* IrSi (No. 62), off-stoichiometric, +0.2 at.% Si: PBEsol + dilute-defect thermodynamics (remark: the same calculation in r2SCAN missed its lab check on diffusion in compounds; the perfect crystal would probably distort at 0 K; a lower path may exist; the crystal distorts easily, so it may depend on the cell; may not be converged with the cell's size) effective activation energy at 300 °C of diffusion by the Ir vacancy, formation plus migration (along b) 3.26 eV, effective activation energy at 300 °C of diffusion by the Si antisite-vacancy pair, formation plus migration (along b) 2.65 eV, effective activation energy at 300 °C of diffusion by the divacancy, formation plus migration (along b) 4.77 eV